Crystal; Space group; System; Functional; Remark; Result
LaCrCl2F4; I4/mmm; -; optPBE-vdW; doubtful; harmonic mean of the directional hole effective masses 5.101 m₀
CsLiSeO4; F-43m; -; hybrid DFT (HSE06); doubtful; harmonic mean of the directional hole effective masses 2.801 m₀
Mg4SnTe4Se; Cm; -; DFT (PBEsol); -; "harmonic mean of the directional hole effective masses 0.927 m₀; excess enthalpy over a mechanical mixture of Imm2 Mg4SnTe5 and Imm2 Mg4SnSe5 -2.472 meV atom⁻¹"
AlGaTeSe4; I-4; -; DFT-LDA; -; "harmonic mean of the directional hole effective masses 0.837 m₀; G_Hill 24.47 GPa; VRH Young's modulus 57.39 GPa; maximum zone-centre phonon frequency ω_max of the modelled cell 378.1 cm^-1; Poisson's ratio (Hill) 0.172; polycrystalline P-wave velocity 3.411 km s⁻¹"
Al4Se5S; Cm; -; HLE16; -; harmonic mean of the directional hole effective masses 1.577 m₀
Li2Al2SeS3; C2; -; revTPSS; doubtful; harmonic mean of the directional hole effective masses 0.736 m₀
Hf4PtS10; C2/m; sheet, 1 layer; rVV10; -; harmonic mean of the directional hole effective masses 0.434 m₀
KRuO3; P2_1/c; -; DFT (r2SCAN); doubtful; harmonic mean of the directional hole effective masses 5.451 m₀
CaYAsS; R3m; -; TASK; -; harmonic mean of the directional hole effective masses 0.465 m₀
SiSe; Cmc2_1; sheet, 1 layer; DFT-LDA; -; harmonic mean of the directional hole effective masses 1.049 m₀
Zn3STe2; Imm2; -; DFT (PBEsol); doubtful; harmonic mean of the directional hole effective masses 0.214 m₀
Ti2GeO6; C2/c; -; DFT-LDA; doubtful; harmonic mean of the directional hole effective masses 4.546 m₀